monoclinic LaTaO4 by r²SCAN -> highest principal lattice thermal conductivity (LTC) at 300 K from an r2SCAN phonon BTE calculation 4.19 W/(m·K)
SnGeS2 in P21/c by r2SCAN+rVV10 -> density 4.63 g/cc, ΔE vs. competing phases 17 meV/atom, cohesive energy (E_coh) 3.82 eV/atom
Ba3Ag2Si2Te8 in I-42d by r2SCAN+rVV10 -> modulus of rigidity 14 GPa, Young's modulus E 36 GPa
Hf(CN2)2 in Pnnm by DD-r2SCANH with spin-orbit coupling -> DD-r2SCANH minimum direct gap minus fundamental gap 0.11 eV